Computed values

reaction CH3OH* → CH3* + OH* on Ir(211) precovered with 1.6 hfac per nm², 1.82 nm² cell, hfac: hexafluoroacetylacetonate
functional: RPBE//rev-vdW-DF2
barrier height from the adsorbed reactant to the transition state: 1.74 eV
reverse reaction barrier with respect to separately adsorbed products: 2.26 eV